Calculated properties

When SrZrTe4 [Cmcm, No. 63] is calculated with r2SCAN+rVV10, the interband ε2 (3 eV) is 6.6 and the interband ε2 (5 eV) is 8.4.
When Ti2NbAlB8 [P6/mmm] is calculated with r²SCAN, the interband ε2 (0.5 eV) is 51, the interband ε2 (0.75 eV) is 44, the interband ε2 (1 eV) is 38, the interband ε2 (1.25 eV) is 31, the interband ε2 (1.5 eV) is 28 and the interband ε2 (2 eV) is 25.